{"compound": "PVSe4", "space_group": "P-6m2", "method": "LDA", "remark": "doubtful", "formation enthalpy [eV/atom]": -0.25}
{"compound": "Re4S5Se3", "space_group": "Pm", "method": "PBEsol", "remark": "doubtful: it includes the strain energy of another functional's geometry", "formation enthalpy [eV/atom]": -0.38}
{"compound": "monoclinic Sc₂SeTe₂", "space_group": "No. 8", "method": "SevenNet-0 (machine-learned potential)", "remark": "doubtful: it includes the strain energy of another functional's geometry", "formation enthalpy [eV/atom]": -1.21}
{"compound": "Ge2Sb2Se5", "space_group": "Cm", "method": "revTPSS", "remark": "doubtful: it includes the strain energy of another functional's geometry", "formation enthalpy [eV/atom]": -0.24}
{"compound": "hexagonal Dy₃Fe₄Ni₉B₂", "space_group": "No. 191", "method": "PBE", "formation enthalpy [eV/atom]": -0.34}
{"compound": "orthorhombic Fe₂Ga", "space_group": "No. 65", "method": "PBEsol", "formation enthalpy [eV/atom]": -0.01}
{"compound": "Ba3HfPb2O9", "space_group": "P4/mmm", "method": "PBE", "remark": "doubtful: it includes the strain energy of another functional's geometry", "formation enthalpy [eV/atom]": -2.24}
{"compound": "rhombohedral ordered Ta₀.₈Nb₀.₂C", "space_group": "No. 166", "method": "r2SCAN+rVV10", "remark": "doubtful: it includes the strain energy of another functional's geometry", "formation enthalpy [eV/atom]": -0.71}
{"compound": "Sr2TiMoO6", "space_group": "I4/m", "method": "rSCAN", "remark": "doubtful: it includes the strain energy of another functional's geometry", "formation enthalpy [eV/atom]": -3.08}
{"compound": "tetragonal ordered Ba₀.₅Sr₀.₅TiS₃", "space_group": "No. 123", "method": "PBE", "formation enthalpy [eV/atom]": -1.56}
{"compound": "AlBPSb", "space_group": "R3m", "method": "PBE", "remark": "doubtful: it includes the strain energy of another functional's geometry", "formation enthalpy [eV/atom]": 0.06}
{"compound": "rhombohedral SnSb₂O₄", "space_group": "No. 166", "method": "PBE+D3(BJ)", "formation enthalpy [eV/atom]": -0.89}